Simulation summary

compound & symmetry & case & method & remark & calculated band gap [eV] & lab value \\
\hline
Ti$_3$NbN$_4$ & R$\bar{3}$m & biaxially strained by +1.5% in the (0001) plane & PBEsol & - & 0.00 & - \\
RuFe$_3$C$_4$ & R3 & biaxially strained by -1.5% in the (11$\bar{2}$0) plane & LDA & doubtful: the k-points may have missed a band edge, or a crossing of bands & 0.22 & - \\
CdSn$_2$ZnO$_4$ & Pmm2 & P = 6 GPa & revPBE+D3(BJ) & doubtful: it relaxed to a cell whose proportions differ from the given one's by over 8% & 0.00 & - \\
InGaAl₂N₄ & P3m1 & - & HSE06 & - & 2.11 & - \\
Sn$_2$S$_3$Se & P3m1 & +3% (11$\bar{2}$0) biaxial strain, out-of-plane dimension fixed & LDA & - & 0.44 & - \\
Cd$_3$Se$_2$Te & Cmc2$_1$ & biaxially strained by -2% in the (010) plane & HSE06@PBE & - & 0.97 & - \\
LiGeNO & Pca2$_1$ & same cell size and shape as LiSiNO & PBEsol & - & 3.73 & - \\
ScSbSeTe$_2$ & P2$_1$/m & -4.5% (001) biaxial strain, out-of-plane dimension fixed & HSE06 & - & 1.06 & - \\
magnesite (MgCO3) & R-3c & - & GLLB-SC & - & 8.46 & - \\
Hf$_3$ZrO$_8$ & I$\bar{4}$2m & uniaxially strained by -2% along [001] & PBEsol & - & 4.16 & - \\
Mo$_2$S$_3$Se & - & 2D sheet, biaxial strain ε$_∥$ = +2% & HSE06@PBE & - & 1.97 & - \\
VGe$_2$Sb & R3m & biaxially strained by +1.2% in the (0001) plane & PBEsol & - & 0.00 & - \\
α-tellurium(IV) oxide & - & biaxially strained by -0.8% in the (001) plane & HSE06@PBE & - & 3.94 & unstrained TeO2 (α, P41212): optical gap = 3.75 eV \\
iron(III) oxychloride & P2/c & uniaxially strained by -1% along [100] & HSE03 & - & 2.66 & unstrained FeOCl (Pmmn): band gap = 1.9 eV \\
Cd$_3$InGaO$_6$ & R3m & same cell size and shape as Cd$_3$InAlO$_6$ & PBE & - & 0.00 & - \\
Tl2O & - & sheet, -1.5% biaxial strain in its plane & HSE06@PBE & - & 1.37 & - \\